Computed values

r2SCAN ΔSCF on r2SCAN+rVV10 geometries predicts that a C atom (bonded to 2 N, and to O of the surface) of intact adsorbed 1,3-dimethylimidazol-2-ylidene on Ru(0001), with a quarter layer of O in hcp hollows (2×2) (coverage 0.99 per nm²) (remark: not checked against measurements; a bond of the surface opens) has a core-level C 1s binding-energy shift (relative to C bonded to 2 N in gaseous IMe, after adding the adsorbate-free surface's work function) of 2.96 eV, an initial-state part of the C 1s shift (relative to C bonded to 2 N in gaseous IMe, after adding the adsorbate-free surface's work function) of 5.97 eV and a final-state (screening) part of the C 1s shift (relative to C bonded to 2 N in gaseous IMe, after adding the adsorbate-free surface's work function) of -3.01 eV.
LAK on r2SCAN geometries gives a Zn atom (bonded to 4 O; 3.72 Å from the defect) at interstitial H (charge -1; as a hydroxyl; nearest metals Zn at 2.4 Å, Ga at 2.6 Å, In at 2.6 Å, In at 2.7 Å and Ga at 2.9 Å) in amorphous InGaZnO4 of low density (5.24 g/cm³) (remark: such values missed their lab check; a learned potential made the glass; metals trap two of the electrons, and in HSE06 such forms are almost never as stable as charge +1) a ⁶⁷Zn NMR quadrupolar coupling parameter C_Q of 25.9 MHz.
HSE06 + one-dimensional multiphonon theory predicts that a N vacancy (V_{N}) in β-silicon nitride (N site, CN = 3 (Si), d_avg = 1.73 Å, M = 0 μB (q = +1), 1 μB (q = 0)) (remark: the carrier changes its orbital on the way; depends on where the coupling is taken; such values missed their lab check badly, and real capture can be far faster) has a direct multiphonon hole capture cross-section at 300 K, charge state 0 of 3.9e-24 cm², a direct multiphonon hole capture cross-section at 150 K, charge state 0 of 1.4e-24 cm², a direct multiphonon hole capture cross-section at 450 K, charge state 0 of 1.5e-23 cm², a direct multiphonon hole capture coefficient at 300 K for the defect in charge state 0 of 4.5e-17 cm³/s and an E_a of the hole-capture cross-section σ_p(T) around 300 K (initial charge state q = 0) of 0.07 eV.
r2SCAN predicts that an unsupported 0.51-nm-thick nanosheet with (111) faces, made of cobalt monosilicide (P213, No. 198) (asymmetric slab of 8 atomic layers, Co-terminated top surface cut 0.71 Å above the next Si layer) (remark: this method missed its lab check on elements' work functions; magnetic here, unlike the bulk, perhaps spuriously) has a work function Φ averaged over both faces of 4.85 eV.
ωB97M-V//ωB97X-D3(BJ) predicts that gaseous SiEt2Cl (name: chlorodiethylsilicon) has an adiabatic electron affinity of 1.69 eV.
r2SCAN gives an Ca atom inserted into amorphous SiO2 (E_F − E_VBM = E_g/2) (remark: not checked against measurements; a learned potential made the glass) a most stable charge state of 2 e.
r2SCAN+rVV10 predicts that pseudomorphic V/Cu(100) (overlayer coverage Θ = 1 monolayer) has a Φ of 4.91 eV, a shortest distance between the first layer and substrate Cu atoms of 2.62 Å, a net atomic charge from Bader analysis, per first-layer atom of 0.32 e, a top-layer spin magnetic moment per atom (Hirshfeld, absolute value) of 0.79 Bohr magnetons and a d-band centre of the outermost atomic layer, referenced to the Fermi energy of 0.52 eV.
r2SCAN+rVV10 predicts that antipolar orthorhombic (Pbca) Hf0.5Zr0.5O2 doped with 25 cat.% Ce (zero external stress, random alloy modelled by one Hf12Zr12Ce8O64 SQS) has an effective number of nearest neighbors of Ce of 6.8, an average bond length of Ce of 2.276 Å, an effective number of nearest neighbors of Hf of 6.8, an average bond length of Hf of 2.143 Å, an effective number of nearest neighbors of Zr of 6.8 and an average bond length of Zr of 2.158 Å.